At the HSE level, a near-interface C_Si defect in SiO2/4H-SiC(11-20) (site in the amorphous SiO2 film, 2.1 Å off interface 2, CN = 4 (O)) (remark: one site in one model; includes a wider rearrangement of the stack; its rebonding leaves an atom further out short of a bond; involves a charge that breaks a bond of the interface's own; not converged with the cell's size; its depth differs with its charge; this method missed its lab check; includes rebonding) shows a vertical (-1 → -2) level relative to the valence band maximum of 4H-SiC of 2.87 eV, a Franck-Condon relaxation energy in charge state -2 after the vertical transition from -1 of 0.58 eV and a mass-weighted displacement ΔQ between charge states -1 and -2 of 12.6 amu^½ Å.